ZrTi2Ga4 in I4/mmm, relaxed using the r2SCAN functional / HSE06 + Boltzmann transport with a constant mean free path (remark: not checked against measurements) / transverse orbital magnetoresistance Δρ/ρ at Bλ = 100 T nm (averaged over three axes) 0.81 % / transverse orbital magnetoresistance Δρ/ρ at Bλ = 1000 T nm (averaged over three axes) 29 % / longitudinal orbital MR ratio [ρ(B) − ρ(0)]/ρ(0) at Bℓ = 100 T nm, three-axis mean 0.25 % / longitudinal orbital MR ratio [ρ(B) − ρ(0)]/ρ(0) at Bℓ = 1000 T nm, three-axis mean 8.2 %
elementary step BHN(C(CH3)(NCH3))(CH3)* → BN(C(CH3)(NCH3))(CH3)* + H* on the (111) surface of nickel / r2SCAN+rVV10//rev-vdW-DF2 (remark: not checked against measurements) / ΔrE for separately adsorbed species -0.31 eV
amorphous InGaZnO4, O atom (neighbours Ga at 1.80 Å (which has 4 O), Zn at 1.99 Å (4 O), Zn at 2.04 Å (5 O)), defect-free, quenched sample 1, rearranged to a lower form, 1 eV broadening, energy scale calibrated to ZnO's measured peak / r2SCAN with half a core hole (remark: not checked against measurements; a learned potential made the glass) / σ_peak (O K-edge absorption, 1st of 3 peaks) 0.74 Mb / oxygen K-edge photoabsorption cross section at peak 2 of 3 1.18 Mb / O K-edge absorption cross section at the 3rd of 3 peaks 1.06 Mb
CoSi in P2_13, freestanding 1.27-nm-thick (111)-oriented thin film, [10-1] transport at 300 K, 20 atomic planes, top and bottom surfaces differ, upper one terminated by Co and cut 0.71 Å above the nearest underlying Si plane / DFT-r2SCAN (remark: not checked against measurements; magnetic here, unlike the bulk, perhaps spuriously; functionals differ widely on its moments) / ballistic conductance divided by width (Gb/W) 1.11 G₀/nm / G_ballistic/A 0.0678 ×10¹⁵ S/m² / ballistic G/A as a fraction of the bulk value 1.03 / (σ/τ)/(σ/τ)_bulk at equal constant τ 0.909 / percentage of ballistic conductance carried by majority-spin electrons 99 %
Ru-for-Ta substitution in amorphous TaC, mean value over the sites sampled / PBEsol on r2SCAN geometries (remark: not checked against measurements; a learned potential made the glass; some hops don't start from their lowest state; sites were chosen for an easy hop of the host's atom) / Eb(solute–V_Ta), neighbouring pair, positive for attraction -0.30 eV / hopping barrier to a neighbouring vacant Ta site 0.84 eV / Q − Q_self for the vacancy hop, with Ta as the self-diffusing atom (barrier difference less binding) -0.32 eV
Os in P63/mmc, slip by 1/3[1-100] on (0001), under 3% tensile strain along the plane's normal, counting the work against that constant stress / LDA on r2SCAN geometries (remark: not checked against measurements) / unstable stacking fault energy γ_usf with relaxation only normal to the slip plane 1068 mJ/m² / generalised stacking fault energy at complete slip, with relaxation restricted to the normal direction 617 mJ/m²
amorphous Al2O3 surface with an OH density of 7.2 nm⁻², MoO2Cl2 adsorbed on a full inhibitor layer of hexanethiol (bound by HexSH + OH* → C6H13S* + H2O; 4.5 per nm²), less one molecule per cell,, simulation cell cross-section 1.11 nm² / transition-state theory on r2SCAN+rVV10 (remark: not checked against measurements; one patch of a glass that a learned potential made; the slab has a lower form; with estimated vibrations) / base-10 logarithm of the rate constant for desorption of the intact molecule in s⁻¹ at 250 °C 12.5
unsaturated bond on a Si atom bonded to three other Si atoms, close to the interface of HfO2 on Si(001), 0.7 Å into the Si from interface 2, the lower (001) face of Si against HfO2, total charge +1, reaction: Si-H + H on an anion → bare Si + H2 / HSE06 + transition-state theory with a kT/h prefactor (remark: one path at one site in one model; may include a change elsewhere in the stack; this method missed its lab check) / log10(k_forward [s⁻¹]), ZPE included, at 125 °C -9.9 / log10(k_forward [s⁻¹]), ZPE included, at 400 °C -0.4
Zn-doped wurtzite GaN with 6.25% cation substitution and compensating N vacancies on 2.08% of N sites, stress-free, one Ga45Zn3N47 SQS, homogeneous ferroelectric reversal along the path through the layered-hexagonal nonpolar reference / DFT (LDA) (remark: the same calculation in r2SCAN+rVV10 missed its lab check; real films switch at far lower fields) / intrinsic coercive field for forward switching, from the steepest slope of the energy path 41.8 MV/cm / Ec (intrinsic, max. path slope, backward) 42.1 MV/cm
a-In–Ga–Zn–O with cation ratio In:Ga:Zn = 3:2:1, O atom (bonded to 2 In, 1 Ga and 1 Zn; 2.72 Å from the defect) at an O vacancy holding one H (charge +1; as H on metal; the missing O was bonded to 3 In and 1 Ga; nearest metals Ga at 2.1 Å, In at 2.2 Å, In at 2.3 Å, In at 2.6 Å and Zn at 3.6 Å) / DFT-r2SCAN (remark: not checked against measurements; a learned potential made the glass; without the cell's charged background, about 0.2 eV higher per unit of positive charge; with the core hole its sign may differ) / O 1s XPS binding energy shift (initial-state approximation) referenced to the mean of all O sites in the defect-free film 0.36 eV / defect-induced initial-state shift in the O 1s binding energy of the same atom 0.17 eV
bare Cu(111) slab, reaction SiMe3(NHSiMe3) → C6H18NSi2* + H* (by C-H scission; SiMe3(NHSiMe3) = hexamethyldisilazane), simulation cell cross-section 0.88 nm² / RPBE//r2SCAN+rVV10 (remark: r2SCAN+rVV10 missed its lab check on barriers; crowded by its periodic images) / activation barrier relative to the adsorbed state 1.76 eV / transition-state energy referenced to the reactants at infinite separation 2.33 eV
F at the (11-22)[1-100] symmetric tilt grain boundary in hcp Ru, one solute atom per 0.95 nm² / DFT-PBEsol (remark: only its sign in r2SCAN was checked against measurements) / change in ideal work of separation per segregant atom, Rice-Wang thermodynamic model, segregant at its most favourable site on either fracture surface (negative if embrittling) -4.86 eV
H2O(a) → OH(a) + H(a) on the Rh(111) surface with a preadsorbed oxygen density of 11.9 atoms/nm², cell cross-section 1.01 nm^2 / harmonic transition-state theory on rev-vdW-DF2 (remark: this method missed its lab check on clean surfaces' barriers) / log10 of the forward rate constant in s⁻¹ at 200 °C -1.6 / log10 of the forward rate constant in s⁻¹ at 300 °C 0.9 / log10 of the forward rate constant in s⁻¹ at 400 °C 2.6 / log10 of the reverse rate constant in s⁻¹ at 300 °C, per site at unit coverages 12.4 / log10 of the reactive sticking probability at 300 °C, assuming no blocking by the layer -9.8
methylated amorphous SiO2 (a model of SiOCH), with 2.8 Si-CH3 and 1.4 OH per nm², RuO4 adsorbed on a full inhibitor layer of HCOOH (bound by HCOOH + OH* → CHO2* + H2O; 1.4 per nm²), less one molecule per cell,, 1.45 nm² cell / transition-state theory on optB88-vdW//r2SCAN+rVV10 (remark: not checked against measurements; one patch of a glass that a learned potential made; the slab may have a lower form; with estimated vibrations) / Arrhenius activation energy for molecular desorption (250 °C) 0.55 eV / base-10 logarithm of the rate constant for desorption of the intact molecule in s⁻¹ at 150 °C 8.9 / base-10 logarithm of the rate constant for desorption of the intact molecule in s⁻¹ at 250 °C 10.1 / base-10 logarithm of the rate constant for desorption of the intact molecule in s⁻¹ at 350 °C 11.0
Ge-Si hydrolysis aided by F⁻ (aqueous, SiGe modeled as the cluster GeH2(SiH3)-SiH3), 3 additional explicit water molecules, 1 M etchant, direct pathway without adduct formation / ωB97M-V/SMD//B3LYP-D4 (remark: this method missed its lab check) / electronic energy ΔE of the prereaction complex referenced to the free reactants -23.1 kJ/mol / electronic energy of intermediate IM (target bond cleaved, entering group bonded to the central atom) measured from the separated-reactant limit 118.7 kJ/mol / electronic energy ΔE of the second TS (transfer of 2 H) measured from the separated reactants 130.9 kJ/mol / Eel(product complex) − Eel(separated reactants) -13.0 kJ/mol
the aqueous oxidation of the Si-Si bond of SiH2(OH)-SiH2BH3⁻ (a cluster model of boron-doped silicon) by peracetic acid, 3 further explicit waters, etchant at 1 mol/L, an alternative to the lowest path found, one-step oxidation / ωB97M-V/C-PCM//B3LYP-D4 (remark: this method missed its lab check) / effective activation Gibbs energy at 25 °C (maximum rise above the lowest preceding minimum, reactants included) 103.7 kJ/mol
aqueous oxidation of the Si-H bond of Si(OSiH3)3-H (a cluster model of silicon's native oxide) by H2O2 with H3O⁺, 3 further explicit waters, etchant at 1 mol/L, its parts already together, a second alternative to the lowest path found, multistep oxidation / r2SCAN-D4/SMD//B3LYP-D4 (remark: this method missed its lab check) / effective activation Gibbs energy at 25 °C (maximum rise above the lowest preceding minimum, reactants included) 84.6 kJ/mol
Ru2Al3 in I4/mmm, Os2Al3-type phase, stretched in the [100] direction under uniaxial stress conditions / DFT-r2SCAN / ε_trans (⊥ load, ⊥ [010]) at ε_axial = +1% -0.3 % / ε_trans (⊥ load, ⊥ [010]) at ε_axial = +2.5% -0.7 % / ε_trans (⊥ load, ⊥ [010]) at ε_axial = +5% -1.4 % / ε_trans (⊥ load, ⊥ [010]) at ε_axial = +7.5% -2.0 % / ε_trans (⊥ load, ⊥ [010]) at ε_axial = +10% -2.6 % / ε_trans (⊥ load, ⊥ [010]) at ε_axial = +12.5% -3.1 %
adsorbed layer of atomic carbon on TiSi2(131) (C54 phase, Si/Ti-terminated, cell axes a < b < c), cell cross-section 1.11 nm^2 / rev-vdW-DF2 (remark: not checked against measurements; the surface itself rearranges) / ΔEf per adsorbate at 0.9 nm^-2 vs. CH4(g) and H2(g), mean 1.76 eV / ΔEf per adsorbate at 5.4 nm^-2 vs. CH4(g) and H2(g), mean 1.84 eV / ΔEf per adsorbate at 7.2 nm^-2 vs. CH4(g) and H2(g), mean 1.89 eV / ΔEf per adsorbate at 12.7 nm^-2 vs. CH4(g) and H2(g), mean 2.08 eV
O interstitial in amorphous In-Ga-Zn-O (In:Ga:Zn = 1:3:2), site whose q = 0 optimized structure is a peroxide, cation distances 1.96 Å (Ga) and 2.13 Å (Zn) for one O, 1.94 and 2.19 Å (both Ga) for the other / DFT-HSE06 (remark: a learned potential made the glass; not checked against measurements, and a related check on crystals missed; one site in one model) / charge-state transition level (-2/0) referenced to the VBM 1.66 eV
triply charged cation [Ga(H2O)6]³⁺ in water, octahedral, S = 0 / B3LYP-D4/C-PCM with no outer waters / shortest gallium–water bond length 1.991 angstrom / longest Ga–OH2 bond length 1.997 angstrom
gaseous TaI, name: tantalum monoiodide / r2SCAN-D4//ωB97X-D3(BJ) (remark: not checked against measurements; includes a large, rough spin-orbit shift; a ground state's spin is unsure; not a one-electron transition, so may not be a spectrum's first strong band; probably a little low, as the bonds to iodine come out too short) / electron affinity at the fixed neutral geometry 1.39 eV
SiO2 on relaxed Si0.75Ge0.25(001), O atom (bonded to 2 Si at 1.61 to 1.62 Å with an angle of 158°; 0.2 Å into the Si0.75Ge0.25 from the interface) in a stack / PBEsol ΔSCF on HSE06 geometries (remark: atoms' shifts narrowly missed their lab check; one small model of the interface; the alloy is an ordered stand-in; includes this model's interface dipole) / O 1s core-electron binding energy shift (ΔCEBE), with the a-SiO2 interior average set to zero -1.36 eV / initial-state ΔBE(O 1s) vs. mean line in the a-SiO2 interior -0.22 eV / screening contribution to the O 1s binding energy shift relative to the average in the amorphous SiO2 interior -1.14 eV
perovskite-phase BaSnO3, (001) layer biaxially strained by -3%, I4/mcm space group / r2SCAN+rVV10 (remark: not checked against measurements) / effective CN of Sn atoms 5.9 / largest tin shift from the ideal position 0.00 angstrom / largest oxygen shift from the ideal position 0.18 angstrom